DFT results

formula & space group & system & theory & remark & result \\
\hline
clean W(110) & - & surface W atom (bonded to 10 W, and to C of the adsorbate; level with the adsorbate-free surface's top heavy atom) beside the adsorbed product of the step GaMe3 → GaMe2* + Me*, coverage 0.88 per nm² & PBEsol ΔSCF on r2SCAN+rVV10 geometries & its lab check passed, but had no case like this; the product may have lower forms & W 4f7/2 binding energy (referenced to the Fermi level, calibrated to one measured line) 31.20 eV; W 4f7/2 relative binding energy (substrate line set to zero) -0.19 eV \\
hydroxylated monoclinic HfO2(-111), with 2.3 terminal OH and 2.3 bridging OH per nm² & - & reaction O-H* + W(NtBu)2(NMe2)2 → O-W(NtBu)2(NMe2)* + HNMe2 (first ligand exchange), 1.31 nm² cell & r2SCAN+rVV10 & this method missed its lab check on barriers; a lower path may exist; the path ends above the lowest product, and the step's own rise may be far lower & max(E_j − E_i) over all states i and later states j of the reaction path, including the desorbed state 1.18 eV \\
ordered Hf0.5Zr0.5O2 & No. 2 & Pt-for-Zr substitution, an ordered alloy & DD-RSH-CAM & spin-orbit coupling matters here, and is left out; less sure for a partly filled d or f shell & (+/0) CTL above the VBM 1.63 eV; (+/0) CTL below the CBM 4.90 eV; (0/2-) CTL above the VBM 3.51 eV; (0/2-) CTL below the CBM 3.02 eV; (2-/4-) CTL above the VBM 5.40 eV; (2-/4-) CTL below the CBM 1.13 eV \\
SiO2(101) (α-cristobalite, single SiOH: 4.9 nm⁻²) & - & O atom (in C6H13O3V; bonded to C and V) of the adsorbed product of the step O-VO(OiPr)2* + H → O-VO(OiPr)(OCMe2)* + H2 (earlier: VO(OiPr)3 binds at O-H and loses OiPr as iPrOH), coverage 0.61 per nm² & r2SCAN on r2SCAN+rVV10 geometries & the product may have lower forms; less sure, as electrons probably drifted into a level that the hole pulls down & Bader charge of O with the core hole (hole charge included) -0.73 e; screening electrons gained by the adsorbate with the core hole (Bader count, which overstates charge transfer) 0.20 \\
amorphous oxide of Ga and Zn in the atomic ratio 2:1 & - & O atom (bonded to 3 Ga; 2.45 Å from the defect) at an O vacancy holding one H (charge -1; as H on metal; the missing O was bonded to 3 Ga; nearest metals Ga at 1.5 Å, Ga at 1.7 Å, Ga at 2.1 Å, Zn at 3.6 Å and Ga at 3.6 Å) & HSE06 on r2SCAN geometries & such values missed their lab check; a learned potential made the glass; metals trap two of the electrons & C_Q (e²qQ/h) of ¹⁷O 5.42 MHz \\
Si(100)-(2×1), with one OH and one H on each dimer, and every OH on the same side of the row & - & band of the bend of OH bonded to Si (one mode per cell) at the reacting site after the step O-H* + MoO2Cl2 → O-MoO2Cl* + HCl, 1.2 nm² cell & r2SCAN+rVV10 & the product may have lower forms & ν̃_harm with H replaced by ²H 661 cm-1 \\
amorphous In-Ga-Zn oxide (In:Ga:Zn = 1:3:2) & - & Zn atom (bonded to 4 O; 3.70 Å from the defect) at an O vacancy holding two H (charge 0; as two H on metals; the missing O was bonded to 2 Ga and 2 Zn; nearest metals Zn at 1.9 Å, Ga at 2.0 Å, Ga at 2.1 Å, Zn at 2.4 Å and Zn at 3.4 Å) & r2SCAN meta-GGA & not checked against measurements; a learned potential made the glass; with the core hole its sign may differ & initial-state ΔBE(Zn 1s) vs. the Zn mean in the defect-free film -0.08 eV; initial-state contribution to the Zn 1s binding energy shift, referenced to the same atom with no defect present -0.12 eV \\
Si2N2O & Cmc21 & N on O's site next to a vacancy of O, in its lowest form at each charge & HSE06 hybrid DFT & not checked against measurements & V_rel (q = +1, E_F = VBM) 8.4 Å^3; V_rel (q = +1, E_F = CBM) 17.7 Å^3; sensitivity of the defect formation energy to biaxial tensile strain in the (001) plane, charge state +1, electron chemical potential at the VBM -155 meV/%; dE_f/dε (uniaxial stress ∥ [100], tensile ε > 0, q = +1, E_F = E_VBM) -42 meV/% \\
a shorted capacitor of wurtzite Al0.67Sc0.33N (0001) between Ti-ended TiN(111) electrodes & - & 8 cation planes thick, ordered alloy with zigzag chains of the rarer cation, rock-salt TiN strained to fit the film, abrupt single-domain model, with 1 N removed and 1 O added for each outermost cation at its top interface, polarized away from the top interface & RPBE on r2SCAN+rVV10 geometries & not checked against measurements; the electrode is strained by up to 5.6%; includes any change in the interface's reconstruction & interface N replacement energy vs. the stoichiometric interface and N2 and O2 at 0 K (uncorrected) -1.85 eV per N replaced \\
θ-TaN(0001), with a full layer of NH in the places of the next N & - & reaction N-TaCl4* + NH2 → N-TaCl3(NH2)* + Cl (ligand's substitution by a radical; following N-H* + TaCl5 → N-TaCl4* + HCl; the grafted Ta is bonded to one N of the surface), 0.89 nm² cell & RPBE//r2SCAN+rVV10 & not checked against measurements; its electronic state is in doubt & adsorption energy before reaction (negative if bound) -0.73 eV; energy of reaction between isolated reactants and isolated products 0.39 eV; reaction energy from separated reactants to adsorbed products, before desorption -1.24 eV; energy of desorption of the gaseous product 1.62 eV \\
beta-Ga2O3 & C2/m & Se on O's site, charge +1, spin 1/2, on the O site with 3 Ga at a mean 1.91 Å, about C1 symmetry, nucleus: Ga with 5 O at 1.91 to 2.07 Å and 1 Se at 2.51 Å, 2.51 Å from the atom with the most spin & DD-PBE0 on HSE06 geometries & this charge is never the stable one; the isotropic part lacks core polarization & A_iso(⁶⁹Ga) 31.9 MHz; axial hyperfine coupling constant b of ⁶⁹Ga (with A∥ = a + 2b) 11.8 MHz \\
clean InP(110) slab & - & etch step (*F)(*P)(*PF)2InF2 → the surface without it + InF3(g) (InF3 leaving; once the site has reacted with 3 F2), 1.47 nm² cell & r2SCAN+rVV10 & not checked against measurements; a lower path may exist; it's only for a move to another site; other bonds change too; the saddle may be that of another motion & largest cumulative energy rise from any state to a later one on the reaction and desorption pathway 2.70 eV \\
amorphous oxide of In and Ga in the atomic ratio 1:2 & - & mean spectrum of 8 random O atoms, defect-free, quenched sample 7, 1 eV broadening, energy scale calibrated to ZnO's measured peak & r2SCAN with half a core hole & such values missed their lab check; a learned potential made the glass & O K-edge absorption threshold (taken at a cross-section of 0.25 Mb) 532.50 eV; centre of gravity of the oxygen K-edge X-ray absorption spectrum over 528–548 eV 539.16 eV; position of the 1st of 2 absorption peaks at the O K edge 535.1 eV; E_peak (O K-edge XAS, 2nd of 2 peaks) 538.3 eV \\
reaction Zr(CH3CH(CH2)CH3)Cp2Cl* → Zr(CH3C(CH2)CH3)Cp2Cl* + H* on Al-terminated D023-ZrAl3(110) & - & - & optB88-vdW//rev-vdW-DF2 & this method puts whole depositions too far uphill & surface reaction energy ΔE, each adsorbate in its own cell 0.04 eV \\
zinc-blende GaAs & No. 216 & B–H defect pair (B(Ga)–H(i)), charge +1, Cs symmetry & r2SCAN meta-GGA & the structure may be metastable in r2SCAN & H-As bond distance at the defect in the 64-site cell with one k-point 1.539 Å; average distance between the defect B and its 4 neighbouring As atoms in a supercell of 64 lattice sites sampled at a single k-point 2.159 Å; total spin magnetic moment 0 μ_B \\
amorphous oxide with a metal composition of In:Ga:Zn = 2:1:3 & - & O atom (bonded to 3 In; 3.31 Å from the defect) at an O vacancy (charge +2; the missing O was bonded to 2 In and 2 Zn; nearest metals In at 2.4 Å, In at 2.4 Å, Zn at 2.6 Å, Zn at 3.4 Å and Zn at 3.5 Å) & r2SCAN meta-GGA & such values missed their lab check; a learned potential made the glass & C_Q (e²qQ/h) of ¹⁷O 6.04 MHz; asymmetry η_Q of the quadrupole coupling tensor 0.80 \\
oxygen vacancy near the interface between Al2O3 and In-terminated InAs(001) & - & 0.2 Å into the InAs from interface 2, the lower cation-terminated (001) face of InAs against Al2O3, at a site bonded to 1 Al + 2 In & HSE06 hybrid DFT & one site in one model; one charge is only metastable; includes a wider rearrangement of the stack; not converged with the cell's size; an unsure charge correction; this method missed its lab check; includes rebonding & 1D configuration coordinate offset ΔQ, charge states +2/0 29.5 amu^½ Å \\
Ir(111) surface carrying 7.9 adsorbed oxygen atoms per nm², with no termination before adsorption & - & removal of one surface atom as IrO3(g), 0.76 nm² cell & r2SCAN+rVV10 & not checked against measurements; an upper bound & ΔE_removal at the most favorable site found, with any ligands drawn from the surface 6.46 eV \\
Si3Ge:Mg (P-4m2, [Mg] = 7.5×10²⁰ cm⁻³, 2.08% of Si sites) & - & ordered alloy, periodic array of neutral dopants, site beside 2 Si and 2 Ge, at the undoped r2SCAN lattice, site symmetry mm2, no spin-orbit coupling & TASK on r2SCAN geometries & not checked against measurements; its carriers are neither clearly free nor bound & energy of the conduction-band valley on the Γ→Z line at 0.33 of its length relative to the CB minimum, undoped host 0.254 eV; doped-minus-undoped energy of the conduction valley at 0.33 of the way from Γ to Z relative to the conduction band edge 0.016 eV \\
reaction Al(N(CH3)2)(iPr-amd)* → Al(iPr-amd)* + N(CH3)2* on Al-terminated Ni2Al3(10-11) & - & iPr-amd: N,N'-diisopropylacetamidinate & rev-vdW-DF2 & this method puts whole depositions too far uphill & surface reaction energy ΔE, each adsorbate in its own cell -0.09 eV \\
amorphous InGaZnO4 with 6.9 OH per nm² & - & band of the O-H stretch of OH bonded to Ga and Mo (one mode per cell) at the reacting site before the step O-H* + O-MoO2Cl* → (O)2MoO2* + HCl (earlier: MoO2Cl2 binds at O-H and loses Cl as HCl), 1.2 nm² cell & r2SCAN+rVV10 & such values missed their lab check in r2SCAN+rVV10; one small patch, and a learned potential made the glass & harmonic frequency ω 3806 cm-1; band position with Morse anharmonic correction 3620 cm-1; ν̃_harm with H replaced by ²H 2771 cm-1 \\
ZrN & No. 225 & Cd diffusing by the vacancy mechanism, on N's site, paired with a vacancy of N & PBEsol on r2SCAN geometries & the same calculation in r2SCAN missed its lab check & activation energy of diffusion at a fixed vacancy concentration 3.36 eV \\
antipolar orthorhombic (Pbca) HfO2 with Mg on 3.12% of the cation sites and Mo on 3.12% of the cation sites & - & stress-free, one quasi-random Hf30MgMoO64 cell & r2SCAN+rVV10 & - & mean Bader net atomic charge on magnesium 1.78 e; mean Bader net atomic charge on hafnium 2.73 e; mean Bader net atomic charge on molybdenum 2.85 e; mean Bader net atomic charge on oxygen -1.35 e \\
reaction of gaseous Ti(C6H6)2 with 1/2 Si2H6(g) to give solid TiSi, 2 C6H6(g) and 3/2 H2(g) & - & - & ωB97M(2) with measured sublimation enthalpies and rev-vdW-DF2's formation energy of the solid & the same calculation in ωB97M-V missed its lab check & enthalpy change of the reaction at 298 K -1.86 eV \\
Si substituting for Al near the a-Al2O3/a-InGa3Zn2O8 interface & - & 5.0 Å into the amorphous Al2O3 from interface 2, at a site bonded to 5 O & TASK & one site in one model; shallow levels aren't counted & equilibrium charge state over the entire bandgap of amorphous InGa3Zn2O8 1 e \\
wurtzite AlN & - & Cr-for-Al substitution, net spin 2 μB at charge +1 and 3 μB at charge 0 & HSE06 hybrid DFT & - & (+/0) CTL above the VBM 2.48 eV; (+/0) CTL below the CBM 3.11 eV \\
ZrO2 with the monoclinic P21/c structure and dual cation substitution by Ca (6.25%) and Mo (6.25%) & - & stress-free, one quasi-random Zr28Ca2Mo2O64 cell & r2SCAN+rVV10 & - & mean Born effective charge on Ca atoms 2.58 e; mean Born effective charge on Zr atoms 5.35 e; mean Born effective charge on Mo atoms 6.58 e; mean Born effective charge on O atoms -2.63 e \\
As vacancy carrying 2 added H near the interface of an Al2O3 layer on As-terminated In0.5Ga0.5As(001) & - & 1.1 Å into the In0.5Ga0.5As from interface 1, the upper As-terminated (001) face of In0.5Ga0.5As against Al2O3 & TASK & one site in one model; shallow levels aren't counted & sole stable charge state within the In0.5Ga0.5As band gap 1 e \\
isolated Zr atom on a suspended pristine 1T-PtS2 monolayer & - & - & RPBE on r2SCAN+rVV10 geometries & the same calculation in r2SCAN+rVV10 missed its lab check; at its deepest site the atom has taken the place of one Pt, which it pushed off & E_b at the lowest-energy site, relative to the free atom (positive = bound) 7.15 eV \\
reaction SiH2Cl2* → SiH2Cl* + Cl* on Si-terminated C54-TiSi2(111) precovered with 3.9 (Cp) per nm² & - & 1.82 nm² cell & rev-vdW-DF2 & this method missed its lab check on clean surfaces' barriers; the layer has a lower arrangement that the search missed; the barrier may be too high, as the path starts above the reactants' lowest state; only an estimate, as no saddle converged; it binds differently on the clean surface; the clean surface's cell may differ in width; the clean surface's value is doubtful; further bonds break past the saddle & ΔE_TS relative to the clean surface (gas-phase reference for both) 1.20 eV \\
Ge(111), with one H on each top Ge atom & - & etch step (*Ge)GeH2Cl + HF(g) → *GeH + GeH2ClF(g) (HF breaking the last Ge-Ge back bond), 1.25 nm² cell & rev-vdW-DF2//r2SCAN+rVV10 & r2SCAN+rVV10 missed its lab check on barriers & forward barrier from the adsorbed state 1.81 eV; ΔE‡ measured from the separated reactants 1.52 eV; reverse barrier height measured from the adsorbed product state 1.53 eV \\
amorphous oxide of In and Zn in the atomic ratio 1:3 & - & O atom (bonded to 1 In and 3 Zn; 2.81 Å from the defect) at an O vacancy with one H 3.2 Å away (charge -1; as H on metal; the missing O was bonded to 4 Zn; the metals nearest to the vacant site are Zn at 1.5 Å, Zn at 1.6 Å, Zn at 2.0 Å, Zn at 2.7 Å and Zn at 3.2 Å) & LAK on r2SCAN geometries & such values missed their lab check; a learned potential made the glass; it may ionize in a larger cell; metals trap two of the electrons, and in HSE06 such forms are almost never as stable as charge +1 & C_Q (e²qQ/h) of ¹⁷O -1.92 MHz \\